{"compound": "initially clean α-Al2O3(0001) surface with 10.2 O atoms per nm² each replaced by 2 F", "system": "removal of one surface atom as AlF3(g), 1.37 nm² cell", "method": "rev-vdW-DF2//r2SCAN+rVV10", "remark": "not checked against measurements; a rebuilt layer, which a real surface needn't reach; an upper bound", "removal energy at the easiest site found, with any ligands taken from the surface [eV]": 3.27}
{"compound": "Si(111), with one OH on each top Si atom, after replacing 2.6 OH per nm² by F", "system": "removal of one surface atom as SiF(g), 1.15 nm² cell", "method": "HSE06//r2SCAN+rVV10", "remark": "not checked against measurements; an upper bound", "removal energy at the easiest site found, with any ligands taken from the surface [eV]": 6.09}
{"compound": "H-terminated Ge(111) (one H per top Ge atom) with 2.4 HCl per nm² adsorbed", "system": "removal of one surface atom as GeH3(g), 1.25 nm² cell", "method": "HSE06//r2SCAN+rVV10", "remark": "not checked against measurements; a rebuilt layer, which a real surface needn't reach; an upper bound", "removal energy at the easiest site found, with any ligands taken from the surface [eV]": 3.11}
{"compound": "HCl-covered GaAs(110) (2.2 HCl/nm², initially bare)", "system": "removal of one surface atom as GaCl3(g), 1.35 nm² cell", "method": "HSE06//r2SCAN+rVV10", "remark": "not checked against measurements; an upper bound", "removal energy at the easiest site found, with any ligands taken from the surface [eV]": 2.70}